First-principles data

Compound; Symmetry; Functional; Theoretical bandgap energy [eV]
V4ZnSnC2; P-6m2; r²SCAN+SOC; 0.0